wurtzite zinc(II) selenide (space group P6_3mc, hexagonal), Zn self-interstitial
functional: r²SCAN with HSE06 band edges
remark: further charges may be stable
number of unpaired electrons in the +2 charge state: 0.00
number of unpaired electrons in the +1 charge state: 1
number of unpaired electrons in the 0 charge state: 0.00

Gd2 In1 Ni2 (110) (space group Cmmm, orthorhombic), top layer Gd, then Ni
functional: r2SCAN
surface formation energy: 1.40 J/m2

B0.929Sb0.071N (space group P2_1/m, monoclinic), disordered solid solution
functional: r²SCAN+rVV10
remark: The cell didn't keep the structure that is given, since its atoms moved up to 1.6 Å from their sites, the atoms of one kind of site moved 0.34 Å together and it was strained by 21%, so its values are those of a distorted form
V/N: 11.1 Å³/atom

monoclinic ScOF (space group P21/c), (100) surface, ending in F over Sc
functional: r2SCAN
change in distance of the outermost F atoms from the slab midplane on relaxation: -0.08 Å

Ag2 F6 Zr1 (101) (space group P4_2/mnm, tetragonal), top layer AgF, then F
functional: r2SCAN
surface formation energy: 0.24 J/m2

Cu2 Se5 Sr2 Zr1 (31-1) (space group C2/m, monoclinic), top layer Cu, then SrSe, from the bulk band edges
functional: HSE06
electron affinity (EA): 3.82 eV

BaMo3O10 (space group P21/c), Mn on Mo's site, site 4e at 0.35 0.63 0.41
functional: HSE06
(0/+1) defect level above the top of the valence band: 1.25 eV
(0/+1) defect level below the bottom of the conduction band: 2.51 eV
(-1/0) defect level above the top of the valence band: 2.23 eV
(-1/0) defect level below the bottom of the conduction band: 1.54 eV
(-2/-1) defect level above the top of the valence band: 2.54 eV
(-2/-1) defect level below the bottom of the conduction band: 1.22 eV

Fe2ScF9 (space group P-3m1), (01-11) surface, ending in half a plane of F over Fe2ScF6
functional: r²SCAN+U
surface formation energy: 0.68 J/m2

La6 O12 W1 (21-34) (space group R-3, rhombohedral), top layer 2 O, then La6WO8, from the bulk band edges
functional: HSE06
electron affinity (EA): 1.14 eV

inverse perovskite Yb3SnO (111), top layer half a layer of O, then Yb3Sn
functional: r2SCAN
change in distance of the outermost O atoms from the slab midplane on relaxation: -0.39 Å

CuMg2AlSe4 (space group I-42m), Be on Al's site, in the growth that favours it most
functional: r²SCAN with HSE06 band edges
E_f(q = 0, EF = E_VBM): 0.78 eV
E_f(q = -1, EF = E_VBM): 1.69 eV

Co1 Na4 O4 (10-1) (space group P-1, triclinic), top layer Na, then NaO, from the bulk band edges
functional: r²SCAN+U
ionization potential (IP): 3.76 eV

Ag1 Ba1 La1 S1 Se2 (space group Cmcm, orthorhombic), vacant Ba site
functional: r²SCAN+rVV10 with HSE06 band edges
(-2/-1) defect level above the top of the valence band: 0.55 eV
(-2/-1) defect level below the bottom of the conduction band: 1.76 eV

hafnium dioxide (space group Pca2_1, orthorhombic), complex of a Sc dopant on a Hf site and a vacant O site
functional: r2SCAN
(+1/+2) defect level above the top of the valence band: -0.23 eV
(0/+1) defect level above the top of the valence band: 3.26 eV
(-1/0) defect level above the top of the valence band: 3.55 eV
(-3/-1) defect level above the top of the valence band: 4.72 eV

Ca2 S4 Zr1 (010) (space group Pbam, orthorhombic), top layer S, then Zr and, on the other side, top layer Ca, then S
functional: r2SCAN
avg. surface energy γs: 0.60 J/m2
occupied surface-state energy relative to the VBM: 0.19 eV
azimuthally averaged mean surface stress (tensile > 0): 0.2 N/m

ordered Sr0.5Ca0.5Se (space group P4/nmm, tetragonal), vacant Ca site, defect formation energy minimized over growth conditions
functional: r²SCAN+rVV10 with HSE06 band edges
formation energy with the Fermi level at midgap: 0.96 eV